With SevenNet-l3i5 (machine-learned potential), we obtain for tetragonal AlIn2As3(100) surface (I-4m2, No. 119) (thickness t = 10.5 Å) a surface energy of 0.49 J/m².

With PBE, we obtain for the (110) surface of zinc-blende GaSb (F-43m) (10.8 Å film) (remark: doubtful: it includes the strain energy of another functional's geometry) a surface energy of 0.45 J/m².

With PBEsol, we obtain for 3C-aluminium nitride(110) surface (thickness t = 6.2 Å) a surface energy of 2.40 J/m².

Calculations on orthorhombic B3As2Sb(100) surface (Imm2, No. 44) (thickness t = 3.5 Å) with revPBE (remark: doubtful: it includes the strain energy of another functional's geometry) yield a surface energy of 0.84 J/m².

With PBE+D3, we obtain for rhombohedral InHg(11-20) surface (R-3m, No. 166) (thickness t = 7.4 Å) (remark: doubtful: it includes the strain energy of another functional's geometry) a surface energy of 0.52 J/m².

With PW91, we obtain for rhombohedral CaBaF4(11-20) surface (R-3m, No. 166) (thickness t = 6.2 Å) (remark: doubtful: it includes the strain energy of another functional's geometry) a surface energy of 0.38 J/m².

With r2SCAN, we obtain for orthorhombic WSiGe(010) surface (Cmmm, No. 65) (thickness t = 8.0 Å) (remark: doubtful: it includes the strain energy of another functional's geometry) a surface energy of 1.85 J/m².

Calculations on tetragonal CuBaTeF(100) surface (P4/nmm, No. 129) (thickness t = 8.6 Å) with LDA yield a surface energy of 0.49 J/m².

Calculations on the (11-20) surface of wurtzite AlSb (P63mc) (8.7 Å film) with PET-OMat-S (machine-learned potential) yield a surface energy of 0.48 J/m².

In experiments on Pt (Fm-3m), the mean surface energy is 2.28 J/m² (solid at melting point). Calculations on cubic platinum(111) surface (Fm-3m, No. 225) (thickness t = 6.9 Å) with PW91 (remark: doubtful: it includes the strain energy of another functional's geometry) yield a surface energy of 1.51 J/m².

Calculations on tetragonal strontium disilicide(110) surface (thickness t = 7.8 Å) with PBEsol+D3(BJ) (remark: doubtful: it includes the strain energy of another functional's geometry) yield a surface energy of 1.14 J/m².

Calculations on the (100) surface of TaNbAsP (Imm2) (8.4 Å film) with PET-MAD-S 1.6 (machine-learned potential) yield a surface energy of 2.51 J/m².

Calculations on tetragonal AuNa2(101) surface (I4/mcm, No. 140) (thickness t = 4.3 Å) with vdW-DF-cx (remark: doubtful: it includes the strain energy of another functional's geometry) yield a surface energy of 0.54 J/m².

Measurements on GaP (F-43m) find a surface energy of 2.6 J/m² (single crystal, (100) face, indentation bend fracture). Calculations on the (0001) surface of GaP (R-3m) (6.4 Å film) with PBE yield a surface energy of 0.75 J/m².

Calculations on trigonal MoTiC(11-20) surface (P3m1, No. 156) (thickness t = 7.5 Å) with PBEsol yield a surface energy of 3.28 J/m².

With PBE, we obtain for the (010) surface of FeB-type HfSi (Pnma) (7.6 Å film) a surface energy of 1.83 J/m².

Calculations on rhombohedral Ba2PCl(11-20) surface (R-3m, No. 166) (thickness t = 9.2 Å) with PBEsol yield a surface energy of 0.60 J/m².

Calculations on the (11-20) surface of alpha-LiAlO2 (R-3m) (7.0 Å film) with PBEsol yield a surface energy of 2.25 J/m².

With PET-OMat-S (machine-learned potential), we obtain for the (11-20) surface of ZnSnAsSb (R3m) (4.3 Å film) a surface energy of 0.37 J/m².

Calculations on the (10-10) surface of WAl5 (P6322) (4.2 Å film) with LDA yield a surface energy of 2.17 J/m².

Calculations on the (010) surface of Pt2Mo-type VNi2 (Immm) (5.3 Å film) with PBEsol (remark: doubtful: it includes the strain energy of another functional's geometry) yield a surface energy of 3.59 J/m².

Calculations on the (100) surface of Cd2ZnTe3 (I-4m2) (4.6 Å film) with PBE+D3(BJ) (remark: doubtful: it includes the strain energy of another functional's geometry) yield a surface energy of 0.37 J/m².

With SevenNet-l3i5 (machine-learned potential), we obtain for cubic BeAu(001) surface (P213, No. 198) (thickness t = 7.0 Å) a surface energy of 0.77 J/m².

Calculations on the (010) surface of Fe3Co (Immm) (4.0 Å film) with r2SCAN (remark: doubtful: it includes the strain energy of another functional's geometry) yield a surface energy of 2.58 J/m².

Calculations on the (100) surface of PtNiAl2 (Pmn21) (4.1 Å film) with r2SCAN (remark: doubtful: it includes the strain energy of another functional's geometry) yield a surface energy of 1.71 J/m².

With PBE, we obtain for orthorhombic TiRuO4(010) surface (Cmmm, No. 65) (thickness t = 6.7 Å) a surface energy of 0.47 J/m².

With r2SCAN+rVV10, we obtain for the (100) surface of IrCoGeSi (P21) (13.8 Å film) (remark: doubtful: it includes the strain energy of another functional's geometry) a surface energy of 1.99 J/m².

Calculations on WC-type molybdenum monophosphide(11-20) surface (thickness t = 9.7 Å) with LDA (remark: doubtful: it includes the strain energy of another functional's geometry) yield a surface energy of 2.83 J/m².

Calculations on M'-yttrium orthotantalate(010) surface (P2/c, No. 13) (thickness t = 11.1 Å) with PBEsol (remark: doubtful: it includes the strain energy of another functional's geometry) yield a surface energy of 0.83 J/m².

Measurements on Zn (P63/mmc) find a mean surface energy of 0.83 J/m² (at melting point). With MACE-MPA-0 (machine-learned potential), we obtain for hcp zinc metal(10-10) surface (thickness t = 9.0 Å) a surface energy of 0.57 J/m².

With PET-MAD-S 1.6 (machine-learned potential), we obtain for monoclinic SnGe3Te4(010) surface (Cm, No. 8) (thickness t = 6.3 Å) a surface energy of 0.42 J/m².

Calculations on rhombohedral TaHf(11-20) surface (R-3m, No. 166) (thickness t = 7.6 Å) with PBEsol yield a surface energy of 2.19 J/m².